Simulation summary

compound  system  functional  remark  result  lab value
VN (100)/TiSi2 (111) [Fddd]  -  r2SCAN+rVV10  -  work of separation W_sep 1.25 J/m²; shortest nearest-neighbor distance across the interface 1.78 angstrom; Φ(VN) − Φ(TiSi2) -0.88 eV  -
C-doped TiSi(010)/Si(110) interface (C on Si site)  0.8 × 10¹⁴ atoms per square centimeter  r2SCAN meta-GGA  another sort of site lies lower; the contact is strongly strained; an idealized interface; this method failed its lab check  ΔE_seg (bulk Si → interface) -0.98 eV; E(solute at interface) − E(solute in bulk TiSi) -1.25 eV  -
AlP (110)/CuGaSe2 (110), coincidence cell 2  -  r2SCAN+rVV10  -  ideal work of separation 0.70 J/m²; distance between the closest film and substrate atoms 2.25 angstrom; interface dipole 0.08 eV  -
junction between AlGaN (Al fraction 0.6875) and AlN on a (0001) Al0.5Ga0.5N substrate  -  HSE06 with spin–orbit coupling  -  conduction band step from Al0.6875Ga0.3125N to AlN 0.550 eV; theoretical band gap of Al0.6875Ga0.3125N 4.690 eV; theoretical band gap of AlN 5.356 eV  -
K(110) on LiYF4(101) (scheelite structure)  -  r2SCAN+rVV10  this method failed a lab check: a work of adhesion's change between two substrates  work of separation W_sep 0.33 J/m²; work of adhesion (capped at twice the metal surface energy) 0.26 J/m²; Young contact angle θY 0 °  -
crystalline IrRe gate on amorphous Al2O3, with 4.5 O/nm² at the interface  -  r2SCAN with HSE06 band edges  a learned potential made the glass; doubtful  p-type Schottky barrier 2.868 eV  -
PdTe2 on top of Ge (001)  -  r2SCAN with HSE06 band edges  this method failed its lab check  n-type Schottky barrier 0.49 eV; p-type Schottky barrier 0.17 eV  -
WSi2 (101)/Mo2N (100)  -  r2SCAN+rVV10  -  work of separation W_sep 3.14 J/m²; shortest nearest-neighbor distance across the interface 2.38 angstrom; Φ(WSi2) − Φ(Mo2N) 1.12 eV  -
Hf2Ni on top of AlGaN2 (0001)  -  r2SCAN with HSE06 band edges  this method failed its lab check  n-type Schottky barrier 0.26 eV; p-type Schottky barrier 3.92 eV  -
Pt2Si (112)/LaCd (110)  -  r2SCAN+rVV10  -  work of separation W_sep 3.51 J/m²; shortest nearest-neighbor distance across the interface 2.94 angstrom; Φ(Pt2Si) − Φ(LaCd) 2.06 eV  -
F-43m CdSe(110) on Fm-3m GeTe(100)  -  r2SCAN+rVV10 with HSE06 band edges  -  valence band step from GeTe to CdSe -1.56 eV; conduction band step from GeTe to CdSe -0.45 eV  -
TaNi2 on ZnO(0001)  -  r2SCAN with HSE06 band edges  this method failed its lab check  n-type Schottky barrier -0.71 eV; p-type Schottky barrier 3.21 eV  -
cubic CuI (110)/CuInS2 (101) junction  -  r2SCAN+rVV10 with dielectric-dependent hybrid r2SCAN band edges  this method missed its lab check  valence band step from CuInS2 to CuI 0.13 eV; conduction band step from CuInS2 to CuI 1.91 eV  the interface of CuI with CuInS2: valence band offset = 0.1 eV (in size, core-level XPS)
junction between MgSTe (Te fraction 0.6875) and GaSb on a (110) GaSb substrate  -  HSE06 with spin–orbit coupling  this method failed a lab check: barrier for electrons  conduction band step from MgS0.3125Te0.6875 to GaSb -0.472 eV  -
1L MoSSe (S side down) on a NiAl (110) electrode  -  r2SCAN+rVV10 with HSE06 band edges  this method failed a lab check: a barrier's change between two contacts, against spectra  n-type Schottky barrier 0.507 eV; p-type Schottky barrier 1.44 eV  -
Pnma Co2Si(100) on Fm-3m Cs2SnCl6(100)  -  r2SCAN+rVV10  this method failed a lab check: work of separation  work of separation W_sep 0.52 J/m²  -
P-3m1 SiTe2(0001) on Fd-3m C(111)  -  r2SCAN+rVV10 with HSE06 band edges  this method failed a lab check: a barrier's change between two metals on one substrate  n-type Schottky barrier 3.54 eV; p-type Schottky barrier 1.76 eV  -
P21/c La2SiO5(100) on Im-3m Fe(110)  -  r2SCAN+rVV10  an idealized interface; this method failed its lab check  clamped-ion inverse interface capacitance -1.0 m²/F; clamped-ion equivalent oxide thickness change ΔEOT -0.3 angstrom  -
1L PdSe2 on a Sb (0001) electrode  -  r2SCAN+rVV10  -  unrelaxed work of separation W_sep 0.308 J/m²; interfacial separation d_int 2.983 angstrom; contact work function 4.422 eV; vacuum level change (sheet-covered minus bare surface) 0.151 eV  -
Cu3Ge (100)/VB (111)  -  r2SCAN+rVV10  -  work of separation W_sep 3.18 J/m²; shortest nearest-neighbor distance across the interface 2.06 angstrom; Φ(Cu3Ge) − Φ(VB) 0.19 eV  -
junction between GaSb and AlGaSb (Al fraction 0.625) on a (001) GaSb substrate  -  HSE06 with spin–orbit coupling  -  conduction band step from GaSb to Al0.625Ga0.375Sb 0.436 eV; valence band step from Al0.625Ga0.375Sb to GaSb 0.277 eV; theoretical band gap of GaSb 0.589 eV; theoretical band gap of Al0.625Ga0.375Sb 1.302 eV  -
Tl3Ca gate on amorphous Al2O3  -  r2SCAN meta-GGA  a learned potential made the glass; this method failed a lab check: effective work function on HfO₂  metal gate effective work function 3.423 eV  -
P-31m Ta2N(11-2-1) on R3m GeTe(11-20)  -  r2SCAN+rVV10  this method failed a lab check: work of separation  work of separation W_sep 2.34 J/m²  -
thallium occupying Ge or Si lattice sites at the interface of Si0.75Ge0.25 on (110)-oriented silicon  1.19 × 10¹⁴ atoms per square centimeter  HSE06 hybrid DFT  the alloy is an ordered stand-in  E(Si site, interior of Si) − E(main interface site) 0.12 eV; total energy with the impurity replacing Si in the first atomic layer of Si0.75Ge0.25 minus that with it at the main interface site 0.00 eV; relative energy (Si site in the 2nd atomic layer of Si0.75Ge0.25 vs. main interface site) 0.00 eV; energy difference ΔE (Si site in the bulk-like region of Si0.75Ge0.25 minus main interfacial site) -0.03 eV  -